We ran r2SCAN+rVV10 shifted to the HSE06 gap on C$_6$H$_6$N$_2$O$_3$ in P$\bar{1}$, #2 and found that its absorption threshold for vertical transitions at α = 1 μm⁻¹ is 4.46 eV, its theoretical onset energy in excess of the band gap E$_g$ is 0.05 eV, its absorption threshold for vertical transitions at α = 10 μm⁻¹ is 4.50 eV, its direct optical absorption coefficient α at λ = 589 nm is 0.00 per μm and its limiting efficiency of a 0.5-micrometre-thick solar cell based on the direct absorption spectrum is 0.0 %.
We ran r2SCAN+rVV10 shifted to the HSE06 gap on Na$_3$GeSe$_3$ in P2$_1$/c, #14 and found that its absorption threshold for vertical transitions at α = 1 μm⁻¹ is 2.94 eV, its theoretical onset energy in excess of the band gap E$_g$ is 0.03 eV, its absorption threshold for vertical transitions at α = 10 μm⁻¹ is 3.16 eV, its direct optical absorption coefficient α at λ = 589 nm is 0.00 per μm and its limiting efficiency of a 0.5-micrometre-thick solar cell based on the direct absorption spectrum is 5.2 %.
When Sc$_3$CrO$_6$ in R$\bar{3}$, #148 is calculated with r2SCAN+U shifted to the HSE06 gap, the absorption threshold for vertical transitions at α = 1 μm⁻¹ is 5.03 eV, the theoretical onset energy in excess of the band gap E$_g$ is 0.24 eV, the absorption threshold for vertical transitions at α = 10 μm⁻¹ is 6.48 eV, the direct optical absorption coefficient α at λ = 589 nm is 0.00 per μm and the limiting efficiency of a 0.5-micrometre-thick solar cell based on the direct absorption spectrum is 0.0 %.
We ran r2SCAN shifted to the HSE06 gap on Na2P2S6 in P21/m and found that its absorption threshold for vertical transitions at α = 1 μm⁻¹ is 3.25 eV, its theoretical onset energy in excess of the band gap E$_g$ is 0.11 eV, its absorption threshold for vertical transitions at α = 10 μm⁻¹ is 4.05 eV, its direct optical absorption coefficient α at λ = 589 nm is 0.00 per μm and its limiting efficiency of a 0.5-micrometre-thick solar cell based on the direct absorption spectrum is 2.4 %.
When C$_{17}$H$_{11}$ClO$_2$ in P2$_1$, #4 is calculated with r2SCAN+rVV10 shifted to the HSE06 gap, the absorption threshold for vertical transitions at α = 1 μm⁻¹ is 3.18 eV, the theoretical onset energy in excess of the band gap E$_g$ is 0.07 eV, the absorption threshold for vertical transitions at α = 10 μm⁻¹ is 3.63 eV, the direct optical absorption coefficient α at λ = 589 nm is 0.00 per μm and the limiting efficiency of a 0.5-micrometre-thick solar cell based on the direct absorption spectrum is 2.5 %.
When C$_{14}$H$_9$Cl$_3$N$_2$ in P$\bar{1}$, #2 is calculated with r2SCAN+rVV10 shifted to the HSE06 gap, the absorption threshold for vertical transitions at α = 1 μm⁻¹ is 4.49 eV, the theoretical onset energy in excess of the band gap E$_g$ is 0.09 eV, the absorption threshold for vertical transitions at α = 10 μm⁻¹ is 4.56 eV, the direct optical absorption coefficient α at λ = 589 nm is 0.00 per μm and the limiting efficiency of a 0.5-micrometre-thick solar cell based on the direct absorption spectrum is 0.0 %.
We ran r2SCAN shifted to the HSE06 gap on CaSb3O(PO4)3 in P21/m and found that its absorption threshold for vertical transitions at α = 1 μm⁻¹ is 3.26 eV, its theoretical onset energy in excess of the band gap E$_g$ is 0.02 eV, its absorption threshold for vertical transitions at α = 10 μm⁻¹ is 4.12 eV, its direct optical absorption coefficient α at λ = 589 nm is 0.00 per μm and its limiting efficiency of a 0.5-micrometre-thick solar cell based on the direct absorption spectrum is 2.3 %.
When C$_{10}$H$_6$Cd$_2$O$_{10}$ in C2/c, #15 is calculated with r2SCAN+rVV10 shifted to the HSE06 gap, the absorption threshold for vertical transitions at α = 1 μm⁻¹ is 4.10 eV, the theoretical onset energy in excess of the band gap E$_g$ is 0.09 eV, the absorption threshold for vertical transitions at α = 10 μm⁻¹ is 4.24 eV, the direct optical absorption coefficient α at λ = 589 nm is 0.00 per μm and the limiting efficiency of a 0.5-micrometre-thick solar cell based on the direct absorption spectrum is 0.0 %.
When CuMg$_{30}$ZnO$_{32}$ in P4/mmm, #123 is calculated with r2SCAN shifted to the HSE06 gap, the absorption threshold for vertical transitions at α = 1 μm⁻¹ is 4.34 eV, the theoretical onset energy in excess of the band gap E$_g$ is 0.96 eV, the absorption threshold for vertical transitions at α = 10 μm⁻¹ is 8.17 eV, the direct optical absorption coefficient α at λ = 589 nm is 0.00 per μm and the limiting efficiency of a 0.5-micrometre-thick solar cell based on the direct absorption spectrum is 0.0 %.
We ran r2SCAN+rVV10 shifted to the HSE06 gap on C$_{10}$H$_{10}$Cl$_4$N$_6$Zn in Cmc2$_1$, #36 and found that its absorption threshold for vertical transitions at α = 1 μm⁻¹ is 4.32 eV, its theoretical onset energy in excess of the band gap E$_g$ is 0.03 eV, its absorption threshold for vertical transitions at α = 10 μm⁻¹ is 4.77 eV, its direct optical absorption coefficient α at λ = 589 nm is 0.00 per μm and its limiting efficiency of a 0.5-micrometre-thick solar cell based on the direct absorption spectrum is 0.0 %.
When Li$_2$ZnW$_2$O$_8$ in P$\bar{1}$, #2 is calculated with r2SCAN shifted to the HSE06 gap, the absorption threshold for vertical transitions at α = 1 μm⁻¹ is 5.17 eV, the theoretical onset energy in excess of the band gap E$_g$ is 0.30 eV, the absorption threshold for vertical transitions at α = 10 μm⁻¹ is 5.35 eV, the direct optical absorption coefficient α at λ = 589 nm is 0.00 per μm and the limiting efficiency of a 0.5-micrometre-thick solar cell based on the direct absorption spectrum is 0.0 %.
When C$_{16}$H$_{13}$NO$_4$S in P$\bar{1}$, #2 is calculated with r2SCAN+rVV10 shifted to the HSE06 gap, the absorption threshold for vertical transitions at α = 1 μm⁻¹ is 3.56 eV, the theoretical onset energy in excess of the band gap E$_g$ is 0.12 eV, the absorption threshold for vertical transitions at α = 10 μm⁻¹ is 3.56 eV, the direct optical absorption coefficient α at λ = 589 nm is 0.00 per μm and the limiting efficiency of a 0.5-micrometre-thick solar cell based on the direct absorption spectrum is 1.0 %.
When C$_4$H$_8$N$_6$O$_2$ in P2$_1$/c, #14 is calculated with r2SCAN+rVV10 shifted to the HSE06 gap, the absorption threshold for vertical transitions at α = 1 μm⁻¹ is 5.64 eV, the theoretical onset energy in excess of the band gap E$_g$ is 0.01 eV, the absorption threshold for vertical transitions at α = 10 μm⁻¹ is 5.85 eV, the direct optical absorption coefficient α at λ = 589 nm is 0.00 per μm and the limiting efficiency of a 0.5-micrometre-thick solar cell based on the direct absorption spectrum is 0.0 %.
When AlTaO$_4$ in Cmmm, #65 is calculated with r2SCAN shifted to the HSE06 gap, the absorption threshold for vertical transitions at α = 1 μm⁻¹ is 4.22 eV, the theoretical onset energy in excess of the band gap E$_g$ is 0.73 eV, the absorption threshold for vertical transitions at α = 10 μm⁻¹ is 5.72 eV, the direct optical absorption coefficient α at λ = 589 nm is 0.00 per μm and the limiting efficiency of a 0.5-micrometre-thick solar cell based on the direct absorption spectrum is 0.1 %.
We ran r2SCAN shifted to the HSE06 gap on rhombohedral Rb2NaSc3F12 in R-3m and found that its absorption threshold for vertical transitions at α = 1 μm⁻¹ is 8.53 eV, its theoretical onset energy in excess of the band gap E$_g$ is 0.19 eV, its absorption threshold for vertical transitions at α = 10 μm⁻¹ is 8.76 eV, its direct optical absorption coefficient α at λ = 589 nm is 0.00 per μm and its limiting efficiency of a 0.5-micrometre-thick solar cell based on the direct absorption spectrum is 0.0 %.
We ran r2SCAN+U shifted to the HSE06 gap on weberite-type Na$_2$MgCrF$_7$ and found that its absorption threshold for vertical transitions at α = 1 μm⁻¹ is 8.05 eV, its theoretical onset energy in excess of the band gap E$_g$ is 2.12 eV, its absorption threshold for vertical transitions at α = 10 μm⁻¹ is 8.21 eV, its direct optical absorption coefficient α at λ = 589 nm is 0.00 per μm and its limiting efficiency of a 0.5-micrometre-thick solar cell based on the direct absorption spectrum is 0.0 %.
We ran r2SCAN+U shifted to the HSE06 gap on Na$_2$LiMn(CO$_3$)(PO$_4$) in P2$_1$/m, #11 and found that its absorption threshold for vertical transitions at α = 1 μm⁻¹ is 6.28 eV, its theoretical onset energy in excess of the band gap E$_g$ is 1.05 eV, its absorption threshold for vertical transitions at α = 10 μm⁻¹ is 7.49 eV, its direct optical absorption coefficient α at λ = 589 nm is 0.00 per μm and its limiting efficiency of a 0.5-micrometre-thick solar cell based on the direct absorption spectrum is 0.0 %.
We ran r2SCAN shifted to the HSE06 gap on RbKNaH3 in P21/m and found that its absorption threshold for vertical transitions at α = 1 μm⁻¹ is 4.32 eV, its theoretical onset energy in excess of the band gap E$_g$ is 0.22 eV, its absorption threshold for vertical transitions at α = 10 μm⁻¹ is 4.78 eV, its direct optical absorption coefficient α at λ = 589 nm is 0.00 per μm and its limiting efficiency of a 0.5-micrometre-thick solar cell based on the direct absorption spectrum is 0.0 %.
When Cs$_3$Pm$_2$TbSe$_6$ in C2/m, #12 is calculated with r2SCAN+rVV10 shifted to the HSE06 gap (remark: 4f levels left out), the absorption threshold for vertical transitions at α = 1 μm⁻¹ is 3.17 eV, the theoretical onset energy in excess of the band gap E$_g$ is 0.62 eV, the absorption threshold for vertical transitions at α = 10 μm⁻¹ is 3.28 eV, the direct optical absorption coefficient α at λ = 589 nm is 0.00 per μm and the limiting efficiency of a 0.5-micrometre-thick solar cell based on the direct absorption spectrum is 2.4 %.
When Na$_2$Y$_3$AgSe$_6$ in C2/m, #12 is calculated with r2SCAN+rVV10 shifted to the HSE06 gap, the absorption threshold for vertical transitions at α = 1 μm⁻¹ is 3.14 eV, the theoretical onset energy in excess of the band gap E$_g$ is 0.56 eV, the absorption threshold for vertical transitions at α = 10 μm⁻¹ is 3.59 eV, the direct optical absorption coefficient α at λ = 589 nm is 0.00 per μm and the limiting efficiency of a 0.5-micrometre-thick solar cell based on the direct absorption spectrum is 2.9 %.
When FeAmO3 in Pnma is calculated with r2SCAN+U shifted to the HSE06 gap, the absorption threshold for vertical transitions at α = 1 μm⁻¹ is 2.92 eV, the theoretical onset energy in excess of the band gap E$_g$ is 0.16 eV, the absorption threshold for vertical transitions at α = 10 μm⁻¹ is 3.09 eV, the direct optical absorption coefficient α at λ = 589 nm is 0.00 per μm and the limiting efficiency of a 0.5-micrometre-thick solar cell based on the direct absorption spectrum is 5.4 %.
When Ba2SrBi6Ta6O27 in Immm is calculated with r2SCAN shifted to the HSE06 gap + SOC, the absorption threshold for vertical transitions at α = 1 μm⁻¹ is 3.69 eV, the theoretical onset energy in excess of the band gap E$_g$ is 0.53 eV, the absorption threshold for vertical transitions at α = 10 μm⁻¹ is 4.36 eV, the direct optical absorption coefficient α at λ = 589 nm is 0.00 per μm and the limiting efficiency of a 0.5-micrometre-thick solar cell based on the direct absorption spectrum is 0.6 %.
We ran r2SCAN+rVV10 shifted to the HSE06 gap on C16H12CdN6O4 in C2/c and found that its absorption threshold for vertical transitions at α = 1 μm⁻¹ is 3.15 eV, its theoretical onset energy in excess of the band gap E$_g$ is 0.00 eV, its absorption threshold for vertical transitions at α = 10 μm⁻¹ is 3.18 eV, its direct optical absorption coefficient α at λ = 589 nm is 0.00 per μm and its limiting efficiency of a 0.5-micrometre-thick solar cell based on the direct absorption spectrum is 3.1 %.
When C$_{19}$H$_{19}$NO in Cc, #9 is calculated with r2SCAN+rVV10 shifted to the HSE06 gap, the absorption threshold for vertical transitions at α = 1 μm⁻¹ is 4.45 eV, the theoretical onset energy in excess of the band gap E$_g$ is 0.02 eV, the absorption threshold for vertical transitions at α = 10 μm⁻¹ is 5.11 eV, the direct optical absorption coefficient α at λ = 589 nm is 0.00 per μm and the limiting efficiency of a 0.5-micrometre-thick solar cell based on the direct absorption spectrum is 0.0 %.